compound & space group & system & theory & remark & result \\
\hline
Ta$_4$Mo$_3$ & #160 & - & SevenNet-0 (machine-learned potential) & - & formation energy -0.22 eV per atom \\
zinc-blende beryllium sulphide & - & substitutional Pd impurity at the Be site (Pd$_{Be}$), 1-in-27 replacement & PBEsol & doubtful: the moment doesn't fit the electron count, so bands are partly filled on this k-mesh & net spin moment of the cell 1.777 μB; largest spin moment on one atom 0.616 μB \\
La$_2$Ni$_2$Ga & #127 & substitutional Au impurity at the Ni site (Au$_{Ni}$), 1-in-12 replacement & r2SCAN & - & density of states within about 0.4 eV of the Fermi level 0.678 states/eV per atom \\
BaPdZn$_2$ & #160 & - & r2SCAN & - & density of states within about 0.4 eV of the Fermi level 0.511 states/eV per atom \\
HfTi2Se6 & P-31m & sheet, 1 layer & LDA & doubtful & work function 5.52 eV \\
LaZnPO & R-3m & Al substituting for Zn, 1 in 8 & PBEsol & - & lattice constant a 4.013 Å; lattice constant c 30.97 Å; mean distance from the doped site to its 4 nearest neighbours 2.398 Å; change in volume per atom 0.367 % \\
Pb$_2$Sn$_3$HgS$_6$ & #1 & neutral Sn vacancy (V$_{Sn}$) (site 1 of 3), 36-atom cell, μ$_i$ = μ$_i$(pure element) & r2SCAN & doubtful: it includes the strain energy of another functional's geometry & formation energy 0.00 eV \\
Nb$_3$V$_2$CN$_4$ & #156 & neutral Nb vacancy (Vac$_{Nb}$) (site 3 of 3), 40 atoms per supercell & optB88-vdW & - & density of states within about 0.4 eV of the Fermi level 0.360 states/eV per atom \\
YMnC$_2$(11-20) surface & #194 & slab thickness = 8.4 Å & HISS & doubtful: the result may have an error that comes from the set-up or the analysis & largest spin moment on one atom 3.347 μB \\
CaLa$_2$CoO$_6$ & #148 & neutral La vacancy (V$_{La}$), 30 atoms per supercell & r2SCAN & - & mean outward shift of the defect site's first shell of neighbours 0.189 Å; largest shift of a host atom 0.256 Å \\
Sr$_3$Cu$_4$Al$_2$(110) surface & #12 & slab thickness = 16.0 Å & SG4 & - & calculated band gap 0.00 eV \\
Sr$_3$Ga$_2$As$_4$ & #15 & substitutional Na impurity at the Sr site (Na$_{Sr}$) (6-fold site), 1-in-12 replacement & r2SCAN & - & lattice constant a 13.59 Å; lattice constant b 10.53 Å; lattice constant c 6.734 Å; mean distance from the doped site to its 6 nearest neighbours 3.117 Å; change in volume per atom -1.157 % \\